{"formula": "In2SSe2", "sg": "C2/m", "case": "sheet, 1-layer-thick film", "xc": "r2SCAN+rVV10", "electron affinity χ [eV]": 4.51}
{"formula": "cesium vanadium sulfide (CsVS3)", "case": "(100) film, ~10 Å thick, indexed on the ordered crystal's axes, outermost S replaced by Se", "xc": "r2SCAN", "electron affinity χ [eV]": 4.03}
{"formula": "Ca2MgO3", "sg": "Immm", "case": "(001) surface, 19.5 Å film", "xc": "LDA", "electron affinity χ [eV]": 1.53}
{"formula": "rubidium calcium chloride", "sg": "P4/mbm", "case": "(100) facet, 7.4 Å thin film", "xc": "HSE12", "electron affinity χ [eV]": 1.49}
{"formula": "TlAsS2", "sg": "P-1", "case": "sheet, 1-layer-thick film", "xc": "r2SCAN+rVV10", "electron affinity χ [eV]": 3.54}
{"formula": "Sc2Se2Te", "sg": "Immm", "case": "(100) facet, 5.9 Å thin film", "xc": "PBEsol", "electron affinity χ [eV]": 4.52}
{"formula": "NaSe", "sg": "P63/mmc", "case": "(11-20) surface, 11.6 Å film", "xc": "r2SCAN", "electron affinity χ [eV]": 3.51}
{"formula": "barium erbium nickel oxide (BaEr2NiO5)", "sg": "Immm", "case": "(100) facet, 5.5 Å thin film", "xc": "PBEsol", "remark": "doubtful", "electron affinity χ [eV]": 3.15}
{"formula": "Hg2Zn3Se3Te2", "sg": "Cm", "case": "(010) surface, 4.2 Å film", "xc": "r2SCAN", "electron affinity χ [eV]": 3.59}
{"formula": "calcium aluminum selenide (CaAl2Se4)", "case": "(100) film, film thickness ~7 Å, plane indexed on the ordered lattice", "xc": "LDA", "electron affinity χ [eV]": 3.48}
{"formula": "magnesium cyanamide", "sg": "I-42d", "case": "(110) facet, 9.5 Å thin film", "xc": "MS1", "remark": "doubtful: the cells may differ in a second way, such as a distortion that only some of them made, so their differences needn't come from the stated change", "electron affinity χ [eV]": 1.97}
{"formula": "tin selenide (SnSe5)", "sg": "C2/m", "case": "sheet, thickness of 2 layers", "xc": "LDA", "electron affinity χ [eV]": 5.50}
{"formula": "Fr2Se", "sg": "Fm-3m", "case": "(110) surface, 14.9 Å film", "xc": "HSE06", "electron affinity χ [eV]": 1.62}
{"formula": "sodium copper trifluoride", "sg": "Pnma", "case": "(100) facet, 8.3 Å thin film", "xc": "r2SCAN", "electron affinity χ [eV]": 5.61}
{"formula": "RhBiSe", "sg": "P213", "case": "(001) surface, 12.6 Å film", "xc": "r2SCAN", "electron affinity χ [eV]": 4.50}
{"formula": "sodium beryllium phosphide (NaBeP)", "sg": "P4/nmm", "case": "(100) facet, 13.1 Å thin film", "xc": "PBEsol", "electron affinity χ [eV]": 2.33}
{"formula": "indium gallium aluminum oxide (InGa2AlO6)", "sg": "R-3", "case": "(11-20) facet, 7.8 Å thin film", "xc": "TM", "electron affinity χ [eV]": 4.97}
{"formula": "Hf2S3Se", "sg": "P-3m1", "case": "sheet, 1-layer-thick film", "xc": "HSEsol", "electron affinity χ [eV]": 5.10}
{"formula": "beryllium mercury telluride (BeHg4Te5)", "sg": "Cm", "case": "(010) facet, 8.9 Å thin film", "xc": "HSEsol", "electron affinity χ [eV]": 3.97}
{"formula": "Cd2CuP2O8", "sg": "P-1", "case": "(001) surface, 13.0 Å film", "xc": "HSE06", "electron affinity χ [eV]": 3.88}
{"formula": "GeSi5", "sg": "R32", "case": "(0001) facet, film thickness: 12.7 Å, termination: H", "xc": "HSE06", "electron affinity χ [eV]": 3.55}
{"formula": "Sn2TeSe6", "case": "neutral Sn-on-Se antisite (next to 1 Sn and 2 Te) in a sheet, 27-atom cell", "xc": "HISS", "remark": "doubtful", "electron affinity χ [eV]": 4.70}
{"formula": "yttrium fluoroselenide", "sg": "P63/mmc", "case": "(11-20) facet, 5.9 Å thin film", "xc": "rev-vdW-DF2", "electron affinity χ [eV]": 3.91}
{"formula": "Rb2Cd2OSe2", "sg": "C2/m", "case": "(010) surface, 10.6 Å film", "xc": "r2SCAN", "electron affinity χ [eV]": 2.81}